Q: What does PBE0@PBE give for SnGe₂STe₂ (Cm)?
A: The computed energy gap is 1.45 eV.

Q: What does r²SCAN give for a neutral Va_W center in TaWMo (I4mm) (27-atom cell)?
A: The density of states within about 0.4 eV of the Fermi energy is 0.551 states/eV per atom.

Task: estimate the PW91 result for a (010) slab of WMoGeSi₃ (Amm2) (4.6 Å film).
Answer: work function φ 4.45 eV

Q: What does LDA give for a neutral Va_Cr center in MoCr₂Si₆ (C222) (36-atom cell)?
A: The computed energy of the lowest unoccupied state relative to the highest occupied state is 0.000 eV.

Task: estimate the r²SCAN result for a Sn_Al center in CaF2-type platinum dialuminide (1 in 16) (remark: doubtful: it includes the strain energy of another functional's geometry).
Answer: substitution energy 0.87 eV

Q: What does PBEsol give for the (11-20) surface of CdZnSe2 (R3m) (6.2 Å film)?
A: The average nearest-neighbour interatomic distance is 2.451 Å, the slab thickness between the outermost nuclei is 4.646 Å and the shortest interatomic distance is 2.381 Å.

Q: What does PBEsol give for an O_N center in wurtzite boron nitride (1 in 18) (remark: doubtful: it includes the strain energy of another functional's geometry)?
A: The substitution energy is 3.33 eV.

Q: What does PBEsol give for a W_Ta center in TaTi₃Si₄ (Pmmm) (1 in 4)?
A: The density of states within about 0.4 eV of the Fermi energy is 0.596 states/eV per atom.